formula, system, theory, remark, binding energy (positive if bound) relative to interstitial H 6.8 Å into the 4H-SiC (Fermi level at the VBM of 4H-SiC) [eV], binding energy (positive if bound) relative to interstitial H 6.8 Å into the 4H-SiC (Fermi level at mid-gap of 4H-SiC) [eV]
C on Si's site with added H near the interface of nitrided SiO2 on 4H-SiC(11-20), 0.9 Å into the 4H-SiC from interface 1, DFT-r2SCAN, one site in one model; the passivant doesn't stay bonded at the defect; not checked against measurements, 3.26, 3.26